Calculated properties

Within PBE0-D3(BJ) on r²SCAN+rVV10 geometries, the reaction Ge-Ge + H2 → Ge-H + H-Ge of one molecule with one Ge-Ge bond in amorphous GeSe (at one 2.72 Å bond picked as typical, with the attacked Ge bonded to 2 Se and 1 Ge, and the leaving Ge to 2 Se and 2 Ge at angles of 114°, 115° and 127° to the bond) (remark: the same calculation in r2SCAN+rVV10 missed its lab check on reaction energies; a learned potential made the glass) is found to have an overall reaction energy from the free gas molecule and guest-free glass to the product (negative if downhill) of 0.54 eV.

gaseous Nb(O)Et3 (name: triethyloxoniobium) was studied in r²SCAN-D4//ωB97X-D3(BJ) (remark: not checked against measurements), where its vertical ionization energy equals 8.70 eV, its adiabatic ionization potential with rearrangement of the cation equals 7.66 eV, its vertical EA equals 0.10 eV, its adiabatic electron affinity equals 0.51 eV and its VDE (anion) equals 0.94 eV.

the reaction Ni(Me-amd)2(g) + 15 O3(g) → Ni(s) + 4 CO2(g) + 4 HCN(g) + 15 O2(g) + 7 H2O(g) (Me-amd: N,N'-dimethylacetamidinate) was studied in rev-vdW-DF2 (remark: this method missed its lab check, putting depositions too far uphill), where its ΔE_el for the reaction equals -45.73 eV, its thermodynamic driving force as ΔG of reaction at 200 °C, each gas at 1 bar equals -55.75 eV, its thermodynamic driving force as ΔG of reaction at 300 °C, each gas at 1 bar equals -57.80 eV and its thermodynamic driving force as ΔG of reaction at 400 °C, each gas at 1 bar equals -59.82 eV.

Within r²SCAN+rVV10//rev-vdW-DF2, the reaction Ir(CO)2* → Ir(CO)* + CO* on Si-terminated IrSi(011) (axes b < a < c) precovered with 15.3 Si per nm² (cell cross-section 1.57 nm^2) (remark: the same calculation in rev-vdW-DF2 missed its lab check on clean surfaces' barriers; the surface itself rearranges; the layer rearranges into a lower form than its reference; an adsorbed state may be short-lived; the barrier may be too high, as the path starts above the reactants' lowest state; the layer is metastable) is found to have an intrinsic activation energy of the surface step, from the adsorbed reactant of 1.03 eV and a reverse activation barrier from the separately adsorbed products of 0.85 eV.

Within r²SCAN ΔSCF, a W atom (bonded to 2 O at 2.08 to 2.33 Å and 6 W at 2.68 to 3.22 Å; in the electrode's outer plane) in a stack of a-Al2O3 with W(110) top and bottom electrodes (remark: atoms' shifts narrowly missed their lab check; one small model of the interface; the stack has a lower, rebuilt form) is found to have a W 4f7/2 XPS peak position in binding energy (E_F = 0, calibrated to one measured peak) of 31.50 eV and a ΔE_B(W 4f) relative to the mean line inside the electrode of 0.40 eV.

Within CCSD(T)//ωB97X-D3(BJ), the gas-phase proton-transfer reaction Ti(OH)Cl3 + H2O → Ti(OH)2Cl2 + HCl (remark: the same calculation in ωB97M-V missed its lab check on activation energies; its basis overbinds saddles with such heavy atoms, so the barrier is probably too low) is found to have a 298 K activation enthalpy for the singlet channel measured from the separated-reactant asymptote of 37.8 kJ/mol.

Within vdW-DF2, SiMe2(NMe2)2 adsorbed on bare Cu(100) (coverage 0.99 per nm², intact) (remark: the same calculation in r2SCAN+rVV10 missed its lab check) is found to have an E_ad (negative values indicate attraction to the surface) of -0.63 eV.

Within r²SCAN+rVV10, a shorted FeCAP made of (001)-oriented Pca21 Hf0.5Zr0.5O2 and (100)-oriented, oxygen-terminated IrO2 electrodes (8 cation planes thick, ordered alloy, rutile IrO2 strained to fit the film, abrupt single-domain model, polarization counted from cubic fluorite, with 1/2 O removed for each outermost cation at its top interface, polarized away from the top interface, at the interface that the polarization points away from) (remark: not checked against measurements; the film reconstructed here) is found to have an area-normalised count of contacts from film zirconium to electrode iridium of 8.8 per nm², a length of the shortest contact between zirconium in the film and iridium in the electrode of 2.81 Å and a mean interfacial bond length between film Zr and electrode Ir of 3.25 Å.

A Zn atom (neighbours O at 1.95, 1.97, 2.06 and 2.16 Å; nearest metal Zn at 2.55 Å; 3.5 Å from the defect) at an O vacancy holding one H (charge 0; as H on metal; the missing O was bonded to 1 In and 3 Zn; nearest metals Zn at 1.7 Å, Zn at 2.0 Å, Zn at 2.2 Å, In at 2.7 Å and Zn at 3.2 Å) in amorphous In-Zn-O with In:Zn = 1:5 was studied in HSE06 on r²SCAN geometries (remark: not checked against measurements; a learned potential made the glass; the isotropic part lacks core polarization), where its isotropic ⁶⁷Zn hyperfine coupling constant equals 27.4 MHz, its principal ⁶⁷Zn hyperfine coupling constant of smallest magnitude equals 21.7 MHz, its principal ⁶⁷Zn HFCC (middle in magnitude) equals 25.9 MHz and its largest-magnitude principal value of the ⁶⁷Zn hyperfine tensor equals 34.4 MHz.

Within HSE06 on r²SCAN+rVV10 geometries, a bilayer of H-WSeTe (Te-W-Se from the bottom) on H-WSeTe (Se-W-Te from the bottom) in AbA BaB stacking (stacking listed bottom to top, anions in uppercase) (remark: not checked against measurements) is found to have a computed electronic band gap of 1.6 eV.

A substitutional lead impurity at the titanium site in cubic SrTiO3 in #221 (chemical potentials referenced to the elemental phases) was studied in rev-vdW-DF2 with HSE06 band edges (remark: not checked against measurements), where its defect formation enthalpy with the Fermi energy at midgap equals 8.39 eV and its favored charge state for the Fermi level at the gap center equals 0.00 e.

Within harmonic transition-state theory on RPBE//rev-vdW-DF2, the reaction Ru(C6H6)(chd)* → Ru(cyclo[CH2CHCHCHCHCH])(C6H6)* + H* on Al-terminated RuAl(100) precovered with 14.9 Al per nm² (1.61 nm² cell, chd: 1,3-cyclohexadiene) (remark: the barrier may be too high, as the path starts above the reactants' lowest state; the layer is metastable; the barrier may be too low, as DFT didn't follow the whole path; may be too fast, as any rise to the separated fragments isn't counted; the reactant is unbound in this method, so this means little) is found to have a log₁₀ of the forward rate constant k_f (s⁻¹) at 200 °C of 4.2, a log₁₀ of the forward rate constant k_f (s⁻¹) at 300 °C of 5.5 and a log₁₀ of the forward rate constant k_f (s⁻¹) at 400 °C of 6.4.